DFT results

DFT (r2SCAN) predicts that Hf3Sc2MgN6 (#12) has a Re εr at 633 nm wavelength of -1.5 and an imaginary dielectric function ε2(633 nm) of 0.93.

r2SCAN+rVV10 gives C28H32N16 (#2) a mean atomic volume of 8.9 A^3/atom.

r2SCAN+U gives RuCoBiSrO6 (#7) a largest local spin moment inside an integration sphere of 2.59 μB, a mean spin splitting ⟨ΔEs⟩ of the filled bands (topmost 1 eV) of 0.027 eV, an average spin splitting in the lowest 1 eV of unoccupied states of 0.016 eV and an energy of the most stable non-altermagnetic spin configuration with respect to the most stable altermagnetic one of 5.9 meV per magnetic atom.

r2SCAN+rVV10 shifted to the HSE06 gap predicts that C10H9N3O2 (#2) has a refractive index at 589 nm in a direction 37° from the a axis of 1.54, a n (λ = 589 nm, E at 43° to b) of 2.02 and a refractive index at 589 nm at 22° to the c axis of 2.31.

r2SCAN+U gives MnTa2P6O21 (#14) an energy above the convex hull of 0.0 meV atom⁻¹, a density ρ of 3.82 g/cm^3 and an E_form (SOC) of -2.636 eV per atom.

hybrid DFT (HSE06) gives RuCsF5 (#15) a computed minimum direct band gap of 2.51 eV.

DFT (r2SCAN) gives ordered In0.5Ga0.5F3 (#163) a K/μ of 1.30, a longitudinal sound velocity vL of 4.33 km/s, a transverse sound velocity of 2.67 km/s, an average sound speed v_avg of 2.94 km/s, a θD of 376 K and a glass limit of κ_lat of 0.99 W/(m K).

DFT (r2SCAN) predicts that Rh2YGe2 (#129) has a CIELAB lightness L* of 76, a CIE a* of 7, a CIELAB b* (+ yellow, − blue) of 5 and a CIELAB chroma of 9.

DFT (r2SCAN) predicts that NiNdGe2 (#63) has an elastic shear modulus of 54.4 GPa, a Young's modulus of 139 GPa, a Poisson ratio (ν) of 0.28, a density ρ of 7.80 g/cm^3, a K of 105 GPa and a universal elastic anisotropy index of 0.20.

hybrid DFT (HSE06) gives ScBiF6 (#148) a computed minimum direct band gap of 6.89 eV, a computed energy gap including spin-orbit interaction of 5.65 eV and a computed smallest direct gap including spin–orbit coupling (SOC) of 5.72 eV.

DFT (r2SCAN) gives MnCaOSe (#36) an energy above the convex hull of 0.0 meV atom⁻¹, a cohesive energy of the solid of 4.79 eV per atom and a density ρ of 4.04 g/cm^3.

DFT (r2SCAN) gives AgPtSc2 (#225) a partial DOS of Sc 3d states at EF per eV and Sc atom of 0.71, a partial DOS of Pt 5d states at EF per eV and Pt atom of 0.20 and a partial DOS of Ag 4d states at EF per eV and Ag atom of 0.077.

DFT (r2SCAN) gives CuSc3Y3Te2 (#189) an ωp of 2.22 eV, an RMS Fermi velocity of 2.12 ×10⁵ m/s, an interconnect figure of merit ρλ of 23.6 ×10⁻¹⁶ Ω m², a smallest intraband plasma frequency of 1.38 eV, a maximum Drude plasma frequency of 3.31 eV and a figure of merit ρλ along the optimal transport axis of 11.0 ×10⁻¹⁶ Ω m².

DFT (r2SCAN) predicts that NpLi3As2 (#164) has a mean atomic volume of 18.1 A^3/atom.

DFT (r2SCAN) predicts that BiPt9Zr2 (#123) has a ħω_p (intraband, unscreened) of 2.23 eV, a lowest principal unscreened plasma frequency of 1.52 eV, a lowest volume plasmon energy Ep of 12.62 eV, a solar absorptance of an opaque sample of 42 %, a visible light transmittance of a 10 nm film of 13 % and a hyperbolic spectral bandwidth Δ(ħω) of 0.00 eV.

DFT (r2SCAN) predicts that RhLi (#187) has an average Bader volume of Li of 3.3 Å^3 and an average Bader volume of Rh of 22.9 Å^3.